1L-HfSeS/1L-MoSeS by r²SCAN+rVV10 → areal binding energy 15.4 meV/Å², d_interlayer 3.33 Å, interface dipole energy -0.0150 eV
Mo0.25W0.75S2 on ZrSe2 by r²SCAN+rVV10 → areal binding energy 15.6 meV/Å², d_interlayer 3.40 Å, interface dipole energy -0.0426 eV
SnSe on WS2 by r²SCAN+rVV10 → areal binding energy 20.1 meV/Å², d_interlayer 3.33 Å, interface dipole energy -0.0630 eV
1L-WSi2N4/1L-In2Se3-up by r²SCAN+rVV10 → areal binding energy 16.7 meV/Å², d_interlayer 3.42 Å, interface dipole energy -0.492 eV